First-principles data

| compound | space group | case | theory | remark | principal ¹³C hyperfine value (smallest in size) [MHz] | principal ¹³C hyperfine value (middle in size) [MHz] | principal ¹³C hyperfine value (largest in size) [MHz] | core-polarization part of the isotropic ¹³C hyperfine coupling [MHz] |
|---|---|---|---|---|---|---|---|---|
| 3C-SiC | F4̄3m | vacancy on the Si sublattice paired with B at the Si position (V_Si–B_Si), 3C polytype, charge -1, spin 1, about Cs symmetry, nucleus: C with 1 B at 1.79 Å and 3 Si at 1.88 Å, 6.25 Å from the atom with the most spin | hybrid DFT (HSE06) | the ground state is unsure; may be spin-contaminated | -15.6 | -15.7 | -20.3 | 1.43 |
| C | Fd-3m | Ge on C's site next to O on C's site, charge +1, spin 1/2, about Cs symmetry, nucleus: C with 4 C at 1.48 to 1.55 Å, 1.48 Å from the atom with the most spin, mean of 2 alike | hybrid DFT (HSE06) | - | -24.0 | -27.5 | -29.2 | 2.59 |